HISS+SOC run on Ir₂Pb₃ [P3̄m1] finished: electronic density of states near the Fermi level (within about 0.4 eV) = 0.423 states/eV per atom